Simulation summary

Calculations on ordered Sn₀.₃₇₅Ge₀.₆₂₅ in P4̄3m with PET-MAD-S 1.6 (machine-learned potential) yield an average volume per atom of 28 Å^3/atom.